DFT results

Q: What does DFT (r2SCAN) give for Rb2USi4O12 in P-1 (at 300 K)?
A: The grain-interior phonon thermal conductivity parallel to a at 100 nm grain size is 0.95 W/m·K, the lattice thermal conductivity along the b axis within a single 100 nm grain is 0.57 W/m·K and the κL ∥ c (within one 100 nm grain) is 0.77 W/m·K.

Q: What does r2SCAN and r2SCAN+rVV10 give for HgAsP in R3m, #160 (remark: signs depend on the cell's orientation)?
A: The electronic contribution to the electro-optic coefficient r33 is 2.32 pm/V, the electronic contribution to the electro-optic coefficient r22 is 1.99 pm/V, the electronic contribution to the electro-optic coefficient r51 is -1.42 pm/V and the electronic contribution to the electro-optic coefficient r13 is -1.01 pm/V.

Q: What does DFT (r2SCAN) give for hexagonal perovskite Ba5Nb4O15?
A: The ε_inf is 4.64, the ε_ionic is 68.7, the refractive index (RI) is 2.15, the birefringence δ is 0.131, the reflectivity below the band gap is 0.134 and the electronic polarizability αe is 45.2 Å³ per formula unit.

Task: estimate the DFT (r2SCAN) result for Ba2WO5 in Pnma, #62 (evaluated at temperature T = 300 K).
Answer: median group velocity of heat-carrying phonons along the direction of lowest thermal conductivity 1.7 km/s and median τph (heat carriers, lowest-κ direction) 5.0 ps

Q: What does DFT (r2SCAN) give for quicksilver in P6/mmm, #191?
A: The wavenumber shift per unit pressure of the highest-lying mode is 7.5 cm-1/GPa, the −d ln ω_max/d ln V is 2.40, the minimum phonon Gruneisen parameter with a low-frequency cutoff of 50 cm-1 is 2.4 and the volumetric elastic modulus is 19 GPa.
Experimentally, Hg (α, rhombohedral, R-3m) has a bulk modulus of 38.2 GPa.

Q: What does DFT (r2SCAN) give for Lu6IrO12 in R-3, #148 (evaluated at temperature T = 600 K)?
A: The third-order anharmonic force in classically sampled thermal configurations as a percent of the harmonic force is 20, the percentage share of four-phonon interactions in the scattering of heat-conducting phonons is 21 and the coherences' conductivity κC as a percentage of total lattice thermal conductivity is 27.

Task: estimate the DFT (r2SCAN) result for C6H4MoN6O8Zn2 in I-42m (remark: signs depend on the cell's orientation).
Answer: second harmonic generation (SHG) coefficient d14 -0.28 pm/V

Q: What does r2SCAN+U and HSE06 give for Ag2MnF5 in C2/c, #15?
A: The wavenumber ν̃ of the most intense IR line is 523 cm^-1, the absolute infrared intensity of the most intense band is 326 km/mol, the ΣI_IR is 1780 km/mol and the largest ωLO among the polar modes is 619 cm^-1.

Q: What does DFT (r2SCAN) give for LiSr2NH2 in Pnma, #62?
A: The root-mean-square displacement of Li along one axis at 0 K is 0.090 Å, the root-mean-square displacement of Sr along one axis at 0 K is 0.043 Å, the root-mean-square displacement of N along one axis at 0 K is 0.064 Å and the root-mean-square displacement of H along one axis at 0 K is 0.162 Å.

Task: estimate the r2SCAN+U result for TmCoO3 in Pnma (at 600 K).
Answer: lattice component of thermal conductivity (κl) 5.0 W/m·K, lattice thermal conductivity κ_pure of isotopically pure material 5.0 W/m·K, lattice thermal conductivity at a grain size of 100 nm 3.7 W/m·K, lattice component of thermal diffusivity 1.3 mm²/s, isochoric volumetric heat capacity 3.83 MJ/(m³ K) and Cv-weighted anharmonic phonon linewidth as % of frequency 2.9

Q: What does r2SCAN with spin–orbit coupling give for chalcopyrite BeSnP2?
A: The intrinsic conductivity per unit relaxation time (σ/τ) at T = 600 K is 7.4e-05 ×10¹⁸ per Ω m s and the intrinsic conductivity per unit relaxation time (σ/τ) at T = 900 K is 0.0068 ×10¹⁸ per Ω m s.

Task: estimate the DFT (r2SCAN) result for Mo3S4 in P-1, #2.
Answer: phonon band center 263 cm^-1, Debye temperature ΘD based on the mean phonon frequency ⟨ω⟩ 505 K, widest phononic band gap 11 cm^-1, ZPVE 49.0 meV per atom and mass-specific isochoric heat capacity at 298 K 0.363 kJ/(kg K)